Calculated properties

At the r2SCAN with spin–orbit coupling level, orthorhombic FeNbTe₂ (space group Pmna, orthorhombic) shows an orbital magnetic moment of niobium with spins along the b axis of 0.003 Bohr magnetons and a niobium orbital moment m_orb for S ∥ a of 0.036 Bohr magnetons.
According to DFT (r2SCAN), a 4H-SiC channel with an Al₀.₇Hf₀.₃ON₀.₄₃ dielectric (remark: a learned potential made the glass) has a gate insulator density ρ_ins of 5.503 g/cm^3 and an ion-clamped dielectric constant of the insulator of 3.869.
At the r2SCAN with spin–orbit coupling level, electrons as charge carriers in orthorhombic Na₂Ga₂GeS₆ (space group Fdd2, orthorhombic) shows a Seebeck coefficient at room temperature and a carrier concentration of 1e+21 cm⁻³ of -45 uV/K.
According to r2SCAN+rVV10 with HSE06 band edges, the tetragonal CaO₂ (001)/rhombohedral NaTmS₂ (0001) heterojunction (remark: 4f levels left out; this method missed its lab check) has a conduction-band edge of the film above that of the substrate of -0.47 eV.
According to DFT (r2SCAN), tetragonal Fe₃Pt₂ (space group I4/mmm, tetragonal) has a platinum electric field gradient (Vzz) of 7.09 ×10²¹ V/m² and an asymmetry parameter η of the Pt EFG tensor of 0.00.
At the HSE06 with spin–orbit coupling level, positive charge carriers (holes) in 33R-silicon carbide (space group R3m, rhombohedral) shows a Seebeck coefficient at 900 K and a carrier concentration of 1e+18 cm⁻³ of 739 uV/K, a Seebeck coefficient at 900 K and a carrier concentration of 1e+19 cm⁻³ of 541 uV/K, a Seebeck coefficient at 900 K and a carrier concentration of 1e+20 cm⁻³ of 344 uV/K and a Seebeck coefficient at 900 K and a carrier concentration of 1e+21 cm⁻³ of 157 uV/K.
At the DFT (r2SCAN) level, tetragonal Al₂TeSe₂ (space group I4₁md, tetragonal) shows a powder SHG coefficient of 1.82 pm/V, a maximum second-order NLO coefficient d for co-polarized fundamental and SH waves of 4.41 pm/V and a Miller's delta of 0.020 pm/V.
According to DFT (r2SCAN), the 197Au Mössbauer resonance in triclinic Ag₃AuF₁₂ (space group P1̄, triclinic) has an Au Mössbauer ΔEQ of -0.69 mm/s, a gold electric field gradient (Vzz) of -6.23 ×10²¹ V/m² and an asymmetry parameter η of the Au EFG tensor of 0.55.
At the DFT (r2SCAN) level, orthorhombic YSc₂Au₄Si₄ (space group Immm, orthorhombic) shows a gold electric field gradient (Vzz) of -7.53 ×10²¹ V/m², an asymmetry parameter η of the Au EFG tensor of 0.56, a magnitude of e²qQ/h at the Au site of 99.5 MHz and a highest nuclear quadrupole resonance frequency of gold of 52.3 MHz.
According to hybrid DFT (HSE06), K2Mn2Br7 (space group P-1) has a maximum magnitude of the atomic-sphere moment μ(Mn) of 4.24 Bohr magnetons and a maximum magnitude of the atomic-sphere moment μ(Br) of 0.14 Bohr magnetons.
At the DFT (r2SCAN) level, tetragonal Ca₅Si₂Sb (space group I4/mcm, tetragonal) shows a silicon electric field gradient (Vzz) of 4.16 ×10²¹ V/m², an asymmetry parameter η of the Si EFG tensor of 0.17, an antimony electric field gradient (Vzz) of 3.95 ×10²¹ V/m², an asymmetry parameter η of the Sb EFG tensor of 0.38, a magnitude of e²qQ/h at the Sb site of 51.9 MHz and a highest nuclear quadrupole resonance frequency of antimony of 15.2 MHz.
According to r2SCAN+rVV10 with HSE06 band edges, the orthorhombic Bi₂S₃ (100)/tetragonal BaTiO₃ (110) heterojunction has a conduction-band edge of the film above that of the substrate of -0.83 eV.